Simulation summary

[GGA-PBEsol] CuNiScMg in No. 216: density of states within about 0.2 eV of the Fermi energy = 0.690 states/eV per atom, mean Fermi velocity ⟨v_F⟩ = 5.255 10⁵ m/s, Hill shear modulus = 41.31 GPa, Hill-averaged Young's modulus = 108.7 GPa, elastic constant C11 = 136.1 GPa, elastic constant C12 = 79.75 GPa
[HSE] Cr2CoTe4, (001) slab, thickness: approx. 12 Å, indexing: ordered cell, substitution: S for outermost Te: density of states within about 0.2 eV of the Fermi energy = 0.228 states/eV per atom, spin polarization around the Fermi energy = 79.02 %, largest local magnetic moment (spin contribution) = 3.386 μB
[GGA-PBEsol] RbCsO2Cl in No. 8: density of states within about 0.2 eV of the Fermi energy = 1.819 states/eV per atom
[HSE] Ti4TaC5 in No. 87: density of states within about 0.2 eV of the Fermi energy = 0.154 states/eV per atom
[r2SCAN+D3(BJ)-ATM] TaVWSi6 in Fmm2, (010) surface, 15.8 Å film: density of states within about 0.2 eV of the Fermi energy = 0.421 states/eV per atom
[r²SCAN] Zn2RuSi, (10-10) slab, approximately 10 Å thick, indexed in the unit cell of the ordered structure (remark: doubtful): density of states within about 0.2 eV of the Fermi energy = 0.406 states/eV per atom
[r²SCAN] AlSr6Sb2 in No. 189, (10-10) slab, film thickness 22.4 Å: density of states within about 0.2 eV of the Fermi energy = 0.575 states/eV per atom
[AM05] MoPt5Cu4 in P4/mmm: density of states within about 0.2 eV of the Fermi energy = 0.748 states/eV per atom
[SCAN+rVV10] Pt3SrSi2 in No. 194, (10-10) slab, film thickness 7.2 Å: density of states within about 0.2 eV of the Fermi energy = 0.459 states/eV per atom
[r2SCAN+SOC] InPtSr in No. 198, (001) slab, film thickness 7.0 Å: density of states within about 0.2 eV of the Fermi energy = 0.397 states/eV per atom
[DFT-LDA] Ga8InZn6 in No. 148, (0001) slab, film thickness 9.4 Å: density of states within about 0.2 eV of the Fermi energy = 0.385 states/eV per atom
[GGA-PBEsol] FePtPdNi in R3m: density of states within about 0.2 eV of the Fermi energy = 1.100 states/eV per atom, mean Fermi velocity ⟨v_F⟩ = 3.086 10⁵ m/s, spin polarization around the Fermi energy = -62.39 %, Hill shear modulus = 94.15 GPa, Hill-averaged Young's modulus = 247.4 GPa, elastic constant C11 = 371.9 GPa
[GGA-PBEsol] Ir2SrAs2 in No. 139, (100) slab, film thickness 6.1 Å: density of states within about 0.2 eV of the Fermi energy = 0.544 states/eV per atom
[r2SCAN+rVV10] RbKPt2O4 in Amm2, (010) surface, 11.8 Å film: density of states within about 0.2 eV of the Fermi energy = 0.526 states/eV per atom
[r²SCAN] Fe2LaC2 in No. 70, (010) slab, film thickness 6.4 Å: density of states within about 0.2 eV of the Fermi energy = 0.636 states/eV per atom
[GGA-PBEsol] AuAg4 in I4/mmm, (110) surface, 8.1 Å film (remark: doubtful): density of states within about 0.2 eV of the Fermi energy = 0.312 states/eV per atom
[r2SCAN+SOC] TiZrN in No. 59, (100) slab, film thickness 9.5 Å: density of states within about 0.2 eV of the Fermi energy = 0.761 states/eV per atom
[DFT-LDA] IrIn2 in Fm-3m, (110) surface, 8.9 Å film (remark: doubtful): density of states within about 0.2 eV of the Fermi energy = 0.472 states/eV per atom
[GGA-PBEsol] MgZr2Sn in I4/mmm, (100) surface, 6.5 Å film: density of states within about 0.2 eV of the Fermi energy = 1.060 states/eV per atom
[r²SCAN] Nb2Ta in No. 139, (001) slab, film thickness 9.8 Å: density of states within about 0.2 eV of the Fermi energy = 0.879 states/eV per atom
[r2SCAN+rVV10] ScPtNiGa in P63mc: density of states within about 0.2 eV of the Fermi energy = 0.635 states/eV per atom
[r²SCAN] RuIr8, (110) film, about 12 Å thick ({100} on the underlying cubic axes), with Au for the outermost Ir: density of states within about 0.2 eV of the Fermi energy = 0.998 states/eV per atom
[v2-sregTM] ZnCaBa in No. 129, (101) slab, film thickness 11.1 Å (remark: doubtful): density of states within about 0.2 eV of the Fermi energy = 1.186 states/eV per atom
[HSE] CdLu, (110) slab, thickness ≈ 13 Å: density of states within about 0.2 eV of the Fermi energy = 0.568 states/eV per atom